Computed values

1. In<sub>3</sub>AlSb<sub>4</sub> [R-3m]: MS-B86bl (remark: doubtful: it includes the strain energy of another functional's geometry) energy of formation 0.0 eV per atom
2. Sc3CoCu2Al3 [P-62m]: r2SCAN energy of formation -0.5 eV per atom
3. C<sub>16</sub>H<sub>4</sub>Br<sub>4</sub>N<sub>4</sub> [P-1]: r2SCAN+D3(BJ)-ATM energy of formation 0.1 eV per atom
4. ScGeSbS<sub>4</sub> [R3m]: SCAN (remark: doubtful: it includes the strain energy of another functional's geometry) energy of formation -0.9 eV per atom